Q: What does DFT-HSE06 give for Ca2HfZrSbP3 (Pm) (+0.5% biaxial strain in the (001) plane)?
A: The cell volume per atom is 23 Å^3/atom.

Q: What does DFT (LDA) give for ordered SnS0.4Te0.6 (Cm) (+2% biaxial strain in the (001) plane)?
A: The min. optical phonon freq. at Γ (imag. as negative) is 29.26 1/cm.

Q: What does DFT-PBEsol give for Al5N2P2As (R3m) (-1% uniaxial strain along [1-100])?
A: The cell volume per atom is 16 Å^3/atom.

Task: estimate the DFT-PBEsol result for ScTiAg (P4/nmm).
Answer: C33 135.2 GPa, C44 57.69 GPa, polarization-averaged intraband plasma energy 3.648 eV, Drude plasma frequency for light polarized in the basal plane 4.014 eV, unscreened plasma frequency along c 2.775 eV and orientation-averaged ρλ product 12.40 10⁻¹⁶ Ω m²